Simulation summary

| Crystal | Symmetry | System | Theory | Result |
|---|---|---|---|---|
| NiRu2Cu2Al5 | Cm | - | r2SCAN | mean interatomic distance between ruthenium and its 10 nearest neighbouring atoms 2.581 Å |
| V2MoCr | P4/mmm | (1 1 0) facet, 4.2 Å film | HSE06 | WF 4.63 eV |
| V5WRu4 | P4/mmm | - | r2SCAN | heat of formation -0.28 eV per atom |
| Au2Ag6Sb | Immm | (0 1 0) facet, 17.4 Å film | HSE06 | theoretical energy band gap 0.00 eV |